a regular Si-Si bond near the interface of SiO2 on Si0.5Ge0.5(001) strained to Si (1.6 Å into the Si0.5Ge0.5 from interface 1) was studied in hybrid DFT (HSE06) (remark: one site in one model; one charge is only metastable; this method missed its lab check), where its (+1/0) charge transition level above the VBM of Si<sub>0.5</sub>Ge<sub>0.5</sub> equals -1.39 eV.